Compound; Case; Method; Remark; Result
amorphous SiO2 with 4.1 OH per nm²; "reaction O-H* + O-Pd(hfac)* → (O)2Pd* + Hhfac (later ligand exchange; following O-H* + Pd(hfac)2 → O-Pd(hfac)* + Hhfac; the grafted Pd is bonded to one O and one OH of the surface), 1.45 nm² cell"; HSE06-D3(BJ)//r2SCAN+rVV10 with a ωB97M-V cluster correction; "r2SCAN+rVV10 missed its lab check on barriers; may be largely strain; one patch of a glass that a learned potential made"; "activation barrier from the start of the path 1.46 eV; reverse barrier from the adsorbed products 0.11 eV"
NH2/NH-terminated β-Si3N4(0001) (6.0 and 6.0 nm⁻², respectively); "reaction N-AlMeCl* + N2H4 → N-AlCl(NHNH2)* + CH4 (co-reactant's ligand exchange; following N-H* + AlMe2Cl → N-AlMeCl* + CH4; the grafted Al is bonded to one N and two NH2 of the surface), lateral cell size 1.50 nm²"; HSE06-D3(BJ)//r2SCAN+rVV10; r2SCAN+rVV10 missed its lab check on barriers; "intrinsic activation energy (adsorbed state to transition state) 1.44 eV; energy of the activated complex with the isolated reactants taken as zero 0.91 eV; reverse barrier from the adsorbed products 1.74 eV"